DFT results

We ran r²SCAN on a Si dangling bond (backed by three Si) with added SH near the interface of nitrided SiO2 on Si(001) (Si side of interface 1, d = 1.4 Å) (remark: one site in one model; its depth differs with its charge; this method missed its lab check) and found that its S–H bond length in charge state 0 is 1.340 Å, its sulfur–hydrogen harmonic stretching wavenumber, charge state 0 is 2702 cm⁻¹, its anharmonic S-H stretch wavenumber, charge state 0 is 2607 cm⁻¹, its harmonic S-D stretching-mode wavenumber in the 0 charge state is 1940 cm⁻¹ and its ν_anh(S-D), charge 0 is 1891 cm⁻¹.